Calculated properties

Ni3In2Te2 (space group C2/m) was studied in DFT-r2SCAN, where its average distance from the In site to its 5 nearest neighbors equals 2.673 Å.